Calculated properties

NiSi2 (Fm-3m, no. 225), Co on Ni's site near Ni on Si's site | RPBE (remark: not checked against measurements; the real crystal may never be dilute in its defects; probably only metastable against splitting into two defects) | formation-energy difference from Co_Si -0.81 eV